1. zinc oxide (ZnO), V_Zn-F_O associate, charge 0, spin 1/2, about C1 symmetry, nucleus: Zn with 4 O at 1.94 to 2.00 Å, 2.0 Å from the atom with the most spin, the lower in isotropic coupling's size of 2 such: r²SCAN on HSE06 geometries quadrupole coupling eQVzz/h of ⁶⁷Zn 13.6 MHz, net spin on the atom (in its Voronoi cell) 0.010 electrons
2. IGZO (InGaZnO₄) [P2/m], Zn_Ga-Ga_Zn associate, Ga and Zn ordered in rows, charge +1, spin 1/2, about C1 symmetry, nucleus: Zn with 4 O at 1.93 to 2.05 Å, part of the defect, 2.49 Å from the atom with the most spin: r²SCAN on HSE06 geometries quadrupole coupling eQVzz/h of ⁶⁷Zn 9.70 MHz, net spin on the atom (in its Voronoi cell) 0.027 electrons